First-principles data

* Ba3MoO6 in C2/m: HISS calculated bandgap 4.0 eV